Calculated properties

orthorhombic CaKCsBrI₃ (space group Imm2, no. 44), using the CsRbCaBrI₃ cell parameters by HISS => calculated smallest valence-to-conduction band gap at the same k-point 5.209 eV
rhombohedral Al₂GaInN₄ (space group R3̄m, no. 166), at 20 GPa by r²SCAN => calculated smallest valence-to-conduction band gap at the same k-point 3.728 eV